r2SCAN+rVV10 predicts that the (130) surface of Ac2MgSiN4 in I-4 (remark: a learned potential puts a cut that couldn't be used 0.29 J/m² lower; the crystal distorts in a learned potential) has an electron affinity (semilocal DFT) of -0.32 eV and a semilocal ionization energy of 2.06 eV.